When interstitial H at the (11-22) twin boundary in WC-type TaN (most stable interstitial site, one solute atom per 0.84 nm²) is calculated with r²SCAN (remark: not checked against measurements), the segregation energy from an interstitial site in bulk TaN (negative if bound) is -1.52 eV.